Computed values

Calculations on LiSrAlF6 [P-31c] with r2SCAN meta-GGA yield a magnitude of the Sr quadrupole coupling constant of 32.5 MHz, a highest Sr NQR frequency of 5.41 MHz, an EFG Vzz (Al) of 0.009 ×10²¹ V/m², an EFG asymmetry (Al) of 0.00, a magnitude of the Al quadrupole coupling constant of 0.030 MHz and a highest Al NQR frequency of 0.009 MHz.

With r2SCAN+U, we obtain for olivine-type LiCoAsO4 a magnitude of the Co quadrupole coupling constant of 103 MHz, a highest Co NQR frequency of 21.8 MHz, an EFG Vzz (As) of -3.63 ×10²¹ V/m², an EFG asymmetry (As) of 0.48, a magnitude of the As quadrupole coupling constant of 27.3 MHz and a highest As NQR frequency of 14.2 MHz.

Calculations on orthorhombic ScZr2FeCu2Al3 [Amm2] with r2SCAN meta-GGA yield a magnitude of the Zr quadrupole coupling constant of 19.9 MHz, a highest Zr NQR frequency of 5.95 MHz, an EFG Vzz (Fe) of 4.24 ×10²¹ V/m², an EFG asymmetry (Fe) of 0.78, an EFG Vzz (Cu) of 4.42 ×10²¹ V/m² and an EFG asymmetry (Cu) of 1.

With r2SCAN meta-GGA, we obtain for ZrMnGa [Imma] a magnitude of the Mn quadrupole coupling constant of 21.3 MHz, a highest Mn NQR frequency of 5.88 MHz, an EFG Vzz (Ga) of 5.29 ×10²¹ V/m², an EFG asymmetry (Ga) of 0.72, a magnitude of the Ga quadrupole coupling constant of 21.9 MHz and a highest Ga NQR frequency of 11.9 MHz.